Compound & Space group & Method & Result & lab value \\
\hline
Li8SnB & R-3m & PBE & density ρ 1.84 g/cm^3; cohesive energy per atom 2.34 eV/atom; total DOS at the Fermi energy 0.29 per eV per atom & - \\
monoclinic MoZnCl4 & C2/m, no. 12 & r2SCAN+U+rVV10 & enthalpy of formation -1.16 eV/atom & - \\
orthorhombic CoTcB2 & Pnma, no. 62 & r2SCAN & enthalpy of formation -0.24 eV/atom & - \\
rhombohedral Pd2TlTe3 & R-3m, no. 166 & r2SCAN & net magnetization 0.00 Bohr magnetons per atom & - \\
cubic Al2Pa & Fd-3m, no. 227 & r2SCAN & computed energy gap 0.00 eV & - \\
hexagonal thorium diselenide & P-62m, no. 189 & r2SCAN+rVV10 & bulk elastic modulus 94 GPa & - \\
K2LiFe3Se4 & Cm & r2SCAN & energy advantage of parallel spin alignment over the best alternative arrangement -21 meV per magnetic atom & - \\
orthorhombic CrNiCsF6 & Imma, no. 74 & r2SCAN & net magnetization 0.00 Bohr magnetons per atom & - \\
orthorhombic ThCu2Se4 & Cccm, no. 66 & r2SCAN+rVV10 & enthalpy of formation -0.86 eV/atom & - \\
tetragonal USiSe & I4/mmm, no. 139 & r2SCAN & density ρ 8.79 g/cm^3; decomposition energy (negative if stable) 79 meV/atom; cohesive energy per atom 5.22 eV/atom; total DOS at the Fermi energy 0.71 per eV per atom & USiSe (tetragonal, P4/nmm): density = 8.98 g/cm³ (X-ray density) \\
LaSnI & P-3m1 & r2SCAN+rVV10 & mean atomic volume 37.1 Å3/atom & - \\
monoclinic barium titanate & C2, no. 5 & GW (G₀W₀@r2SCAN) & computed energy gap 3.92 eV & BaTiO3 (P4mm): band gap = 3.25 eV \\